DFT results

ωB97X-D3(BJ) gives gaseous Si(SiH3)Cl⁺ (doublet, cation of: chloro(silyl)silicon) an energy of zero-point vibrations of 0.719 eV, a lowest harmonic vibrational frequency of 53 1/cm and a maximum harmonic wavenumber ν̃_max of 2338 1/cm.